We ran HISS on the (101) RhPt₄Al₅ surface (P4/m) (slab thickness = 8.5 Å) and found that its work function φ is 4.52 eV.
We ran DFT-PBEsol on the (001) TiNb₂Si₆ surface (C222) (slab thickness = 19.7 Å) and found that its work function φ is 4.06 eV.
We ran DFT-PBEsol on the (110) CaMgLaAg surface (P4mm) (slab thickness = 10.6 Å) and found that its work function φ is 3.07 eV.
We ran rev-vdW-DF2 on the (001) surface of Ba4PoI4 (C2/m) (10.4 Å film) and found that its work function φ is 2.71 eV.
When the (100) surface of Ti6RhCu (I4/mmm) (8.5 Å film) is calculated with DFT-PBEsol, the work function φ is 4.12 eV.
When a (100) film of PdNi4 (about 7 Å thick ({211} on the underlying cubic axes), with Pt for the outermost Ni) is calculated with WC, the work function φ is 5.36 eV.
We ran DFT-HSE06 on the (100) BaIrSnGe surface (P4/nmm) (slab thickness = 8.4 Å) and found that its work function φ is 2.93 eV.
We ran DFT-HSE06 on the (100) surface of AuSn5Sb4 (I4/mmm) (8.5 Å film) and found that its work function φ is 4.78 eV.
We ran DFT (LDA) on the (0001) Au₆GeBi₂ surface (P3̄m1) (slab thickness = 17.4 Å) and found that its work function φ is 5.14 eV.
We ran DFT-PBEsol on the (010) Ca₃PdNi surface (P2₁/m) (slab thickness = 8.3 Å) and found that its work function φ is 2.89 eV.
When the (110) Y₃PdAg₂ surface (P4/mmm) (slab thickness = 7.5 Å) is calculated with optB86b-vdW, the work function φ is 3.44 eV.
When a (110) film of Sr3Zn2Sn4 (about 9 Å thick (on the ordered crystal's own axes), with Pb for the outermost Sn) is calculated with DFT (LDA), the work function φ is 2.93 eV.